First-principles data

## NbAs (niobium arsenide) [I41md], +1% (001) biaxial strain
DFT (PBEsol) results
lattice strain Δd/d0 of the (001) planes: -0.942 %

## LaAlO3 (lanthanum aluminum oxide) [P3m1]
SCAN results
harmonic average of the effective mass of holes over crystal directions: 8.397 m₀

## NaLaHf2O6 (sodium lanthanum hafnium oxide) [I-42m], +2% (110) biaxial strain
SevenNet-0 (machine-learned potential) results
ΔE vs. the undeformed cell: 11.28 meV/atom
mean in-plane normal stress in the tension-positive convention: 6.468 GPa

## Ga4Al3As7 (gallium aluminum arsenide) [Cm], +1.2% (100) biaxial strain
GFN1-xTB (tight binding) results
V/N: 23.4 Å³/atom